Simulation summary

| Compound | System | Method | Remark | Result |
|---|---|---|---|---|
| bare monoclinic ZrO2(-111) | one impact of a neutral 25 eV Ar atom, incident along the normal, aimed at a point 0.1 Å from the highest Zr atom, on a line that passes 1.71 Å from O at the top and 0.10 Å from Zr 0.9 Å below the top, slab at 0 K, depths below the host's highest atom, negative above it | r2SCAN molecular dynamics | one trajectory, not a mean | depth coordinate of the projectile at time 40.9 fs -0.84 Å; depth coordinate of the projectile at time 55.2 fs -1.54 Å; depth coordinate of the projectile at time 67.5 fs -2.17 Å |
| bare Pt(111) | ordered monolayer of the carboxylic acid C12H22O2 (R-COOH → RCOO* + ½ H2, R = undec-10-enyl), 3.75 molecules per nm², 1 per cell | rev-vdW-DF2 | this kind of calculation missed its lab check; such changes were mostly too negative | work function shift ΔΦ on coating -1.68 eV |